Computed values

LAK on r2SCAN geometries predicts that an O atom (bonded to 4 Zn at 1.98 to 2.08 Å) in amorphous oxide of Ga and Zn in the atomic ratio 1:5 (undefected host, quenched structure no. 2) (remark: such values missed their lab check; a learned potential made the glass) has a ¹⁷O C_Q of -2.77 MHz. ωB97M-V/C-PCM//B3LYP-D4 predicts that aqueous Si–F bond cleavage in Si(OH)3-F by H2O with the assistance of NH3 (microsolvated by 3 extra waters, 1 mol/L etchant, associative route) (remark: this method missed its lab check) has a ΔG_RC relative to isolated reactants (T = 25 °C) of 16.9 kJ mol⁻¹, a ΔG of TS1 for Si-O bond formation at 25 °C with respect to the separate reactants of 42.5 kJ mol⁻¹, a G(first intermediate, adduct) − G(separated reactants) at 25 °C of 28.0 kJ mol⁻¹, a relative Gibbs energy of TS2 (hydrogen transfer, 25 °C, separated reactants as zero) of 34.9 kJ mol⁻¹, a ΔG(IM2) relative to isolated reactants (adduct, T = 25 °C) of 11.6 kJ mol⁻¹ and a ΔG(TS3, Si–F cleavage) vs. separated reactants at 25 °C of 35.9 kJ mol⁻¹.